Computed values

* bixbyite indium oxide, Br incorporated on the O sublattice (BrO), charge +2, spin 1/2, about C1 symmetry, nucleus: In with 6 O at 2.11 to 2.27 Å, 2.27 Å from the atom with the most spin: HSE06 hybrid DFT (remark: the isotropic part lacks core polarization) indium-115 isotropic HFC constant -67.4 MHz, ¹¹⁵In dipolar hyperfine coupling T (A∥ = A_iso + 2T) -2.18 MHz